| formula | symmetry | method | HSE06+SOC band gap [eV] | E_inv (HSE06, negative for inverted bands) [eV] |
|---|---|---|---|---|
| Hg₂CdSe₂ | #166 | HSE06 with spin-orbit coupling | 0.11 | 0.46 |
| Bi2Sn3Te6 | R-3m | HSE06 with spin-orbit coupling | 0.00 | -0.55 |
| tetradymite-type Bi2Te2Se | R-3m | HSE06 with spin-orbit coupling | 0.31 | -0.46 |
| Sr2AuCdSnBi | P3m1 | HSE06 with spin-orbit coupling | 0.00 | -0.13 |
| ordered Sr₀.₅Ca₀.₅AuAs | #164 | HSE06 with spin-orbit coupling | 0.00 | -0.72 |
| SnSbTe | #164 | HSE06 with spin-orbit coupling | 0.15 | -0.60 |
| La₂PtBiSb | #187 | HSE06 with spin-orbit coupling | 0.00 | -0.35 |
| ordered In₀.₇₅Al₀.₂₅Bi | #215 | HSE06 with spin-orbit coupling | 0.00 | -1.66 |
| BaIn₂BiSb | #10 | HSE06 with spin-orbit coupling | 0.20 | 0.22 |
| ordered Mg₀.₁₂₅Hg₀.₈₇₅Te | #216 | HSE06 with spin-orbit coupling | 0.00 | -0.05 |
| Hg₄Po₃Te | #215 | HSE06 with spin-orbit coupling | 0.00 | -1.94 |
| ZnSnSb₂ | #216 | HSE06 with spin-orbit coupling | 0.00 | -0.39 |